DFT results

Crystal & Space group & System & Method & Mean atomic volume [Å³ per atom] \\
\hline
Hf2SnO6 & P-3m1 & - & PET-MAD-S 1.6+D3(BJ) (machine-learned potential) & 10.7 \\
tetragonal ordered Cd0.5Zn0.5Te & P-4m2, no. 115 & -1.6% [001] uniaxial strain & Stillinger-Weber (force field) & 30.9 \\